Simulation summary

Calculations on a freestanding sheet of HfS3Se3Sn2 with PBEsol (remark: doubtful) yield an electron affinity of 5.76 eV.

With PBEsol, we obtain for a sheet of InGaSe2 (+2.25% biaxial strain in its plane) (remark: doubtful) an electron affinity of 4.67 eV.

With PBE, we obtain for a sheet of In2GaSb3S9 (remark: doubtful) an electron affinity of 4.54 eV.

Calculations on a freestanding sheet of InTe (in the InSe lattice) with PBEsol yield an electron affinity of 3.74 eV.

Calculations on a freestanding sheet of S3SeSn2 with PBE yield an electron affinity of 5.30 eV.

With PBEsol, we obtain for a sheet of Sn2BiNbO6 (+1.6% biaxial strain in its plane) an electron affinity of 2.91 eV.

Calculations on a sheet of HfZrSnSe6 (+4.5% biaxial strain in its plane) with PBE yield an electron affinity of 5.41 eV.

With PBEsol, we obtain for a freestanding sheet of SeTeZr (remark: doubtful) an electron affinity of 5.37 eV.

Calculations on a freestanding sheet of BrCuTe2 with PBEsol yield an electron affinity of 4.17 eV.

With PBEsol, we obtain for a freestanding sheet of In2S3 an electron affinity of 4.18 eV.

Calculations on a freestanding sheet of Al2GaIn3O6 with PBEsol (remark: doubtful) yield an electron affinity of 4.31 eV.

With PBEsol, we obtain for a freestanding sheet of Te2W (+0.8% in-plane uniaxial strain perpendicular to the shortest lattice vector) an electron affinity of 3.59 eV.

With PBEsol+D3(BJ), we obtain for a freestanding sheet of As2Te3 (uniaxial ε = -1.5% along the shortest lattice translation) an electron affinity of 3.98 eV.

Calculations on a freestanding sheet of BiSbSeTe2 (strained -3% along both in-plane axes) with r²SCAN+D3(BJ) (remark: doubtful) yield an electron affinity of 3.85 eV.

With r2SCAN, we obtain for a freestanding sheet of Mo2S3Se an electron affinity of 4.28 eV.

Calculations on a freestanding sheet of MoSe2 with MS2 yield an electron affinity of 3.95 eV.

With LDA, we obtain for a freestanding sheet of SSeSn an electron affinity of 5.43 eV.

With r2SCAN, we obtain for a freestanding sheet of GaInS2 (in the InGaSe2 lattice) (remark: doubtful) an electron affinity of 4.92 eV.

Calculations on a freestanding sheet of GeSe (+2.25% uniaxial strain along the shortest lattice vector, other dimensions fixed) with LDA yield an electron affinity of 3.70 eV.

With LDA, we obtain for a freestanding sheet of OPb (strained +1% along both in-plane axes) an electron affinity of 2.36 eV.

Calculations on a freestanding sheet of Br3I5Mg4 (strained +3% along both in-plane axes) with PBEsol yield an electron affinity of 2.91 eV.

Calculations on a freestanding sheet of CdMoO6Se with rSCAN yield an electron affinity of 5.19 eV.

Calculations on a freestanding sheet of SSeSnZn with PBE (remark: doubtful: it relaxed to a cell whose proportions differ from the given one's by over 8%) yield an electron affinity of 4.54 eV.

With PBE+D4, we obtain for a freestanding sheet of CaCl4Zn (strained +1.5% along both in-plane axes) an electron affinity of 3.99 eV.

Calculations on a freestanding sheet of MoS4W with PBE yield an electron affinity of 4.10 eV.

Calculations on a freestanding sheet of GeI4Sn (strained -0.75% along both in-plane axes) with HSE06+D3(BJ) yield an electron affinity of 3.71 eV.

With LDA, we obtain for a freestanding sheet of GeS2Sn an electron affinity of 4.14 eV.

With HSE06@PBE, we obtain for a sheet of CdMgCl4 an electron affinity of 3.45 eV.

Calculations on a freestanding sheet of Br4Hf2N4TiZr (strained +2.25% along both in-plane axes) with LDA (remark: doubtful) yield an electron affinity of 5.50 eV.

With LDA, we obtain for a freestanding sheet of Al4S2SeTe (remark: doubtful) an electron affinity of 4.27 eV.

With PW91, we obtain for a freestanding sheet of O2Pt (strained +1.6% along both in-plane axes) an electron affinity of 5.69 eV.

With PBEsol+D3, we obtain for a freestanding sheet of Sb2Se3 (strained +1% along both in-plane axes) an electron affinity of 4.44 eV.